Simulation summary

Q: What does r²SCAN give for BaEu2PtO5 [P-4b2]?
A: The Ba root mean square displacement (1D RMSD) at 298 K is 0.091 angstrom, the Eu root mean square displacement (1D RMSD) at 298 K is 0.071 angstrom, the Pt root mean square displacement (1D RMSD) at 298 K is 0.062 angstrom and the O root mean square displacement (1D RMSD) at 298 K is 0.098 angstrom.

Task: estimate the r²SCAN result for Sr(NO3)2 (strontium nitrate) [Pa-3].
Answer: frequency of the strongest IR mode 1385 1/cm, integrated intensity of the strongest infrared absorption band 3323 km/mol, total integrated IR intensity 4070 km/mol and maximum polar-mode LO frequency ωLO 1480 1/cm

Task: estimate the r²SCAN+U result for Ba2CaCo2O6 [R-3m] (remark: has imaginary modes; without LO-TO splitting).
Answer: highest-frequency Γ mode without LO–TO splitting 764 1/cm

Task: estimate the r²SCAN+rVV10 result for AlInMgTe4 [I-4].
Answer: Mg root mean square displacement (1D RMSD) at 298 K 0.136 angstrom, In root mean square displacement (1D RMSD) at 298 K 0.128 angstrom, Al root mean square displacement (1D RMSD) at 298 K 0.118 angstrom and Te root mean square displacement (1D RMSD) at 298 K 0.122 angstrom

Q: What does HSE06+SOC give for holes in Ag2CdSiSeS3 [Cm]?
A: The peak relaxation-time-normalized power factor at 300 K is 11 ×10¹⁰ W/(m K² s), the peak relaxation-time-normalized power factor at 600 K is 24 ×10¹⁰ W/(m K² s) and the peak relaxation-time-normalized power factor at 900 K is 35 ×10¹⁰ W/(m K² s).

Task: estimate the r²SCAN+SOC result for TlBiTe2 (thallium bismuth telluride) [R-3m] (remark: The undoped crystal's own electrons and holes change the coefficient by 10 μV/K or more up to 10¹⁹ per cm³ at 300 K, up to 10¹⁹ at 600 K and up to 10²⁰ at 900 K, and the second set's often at heavier doping and lower temperature too. Those values, of which some even have their sign reversed, hang on the gap, and on giving electrons and holes the same relaxation time. r2SCAN usually makes a gap too narrow. HSE06 gives these bands a gap of 0.05 eV).
Answer: 300 K thermoelectric power (TEP) without doping 26 μV K⁻¹, 600 K thermoelectric power (TEP) without doping 0 μV K⁻¹ and 900 K thermoelectric power (TEP) without doping -6 μV K⁻¹

Task: estimate the r²SCAN+SOC result for holes in the valence band of rock-salt holmium phosphide (remark: The undoped crystal's own electrons and holes change the coefficient by 10 μV/K or more up to 10²⁰ per cm³ at 300 K, up to 10²¹ at 600 K and up to 10²¹ at 900 K, and the second set's often at heavier doping and lower temperature too. Those values, of which some even have their sign reversed, hang on the overlap, and on giving electrons and holes the same relaxation time. r2SCAN can close a real gap. In the DFT code and without spin-orbit coupling, HSE06 gives these bands no gap).
Answer: Seebeck coefficient at 900 K and a carrier concentration of 1e+18 cm⁻³ -13 μV K⁻¹, Seebeck coefficient at 900 K and a carrier concentration of 1e+19 cm⁻³ -12 μV K⁻¹, Seebeck coefficient at 900 K and a carrier concentration of 1e+20 cm⁻³ -9 μV K⁻¹ and Seebeck coefficient at 900 K and a carrier concentration of 1e+21 cm⁻³ 28 μV K⁻¹

Q: What does PBEsol+SOC give for InHf3 [Pm-3m]?
A: The λ is 0.35, the share of the total EPC constant due to the three lowest-frequency phonon branches is 36 %, the SC transition temperature (Tc) is 0.00 K, the Tc^aniso is 0.00 K, the renormalized Sommerfeld coefficient γ0(1 + λep) is 9.0 mJ/(K² mol of formula units) and the N_↑(EF) + N_↓(EF) is 0.70 per eV per atom.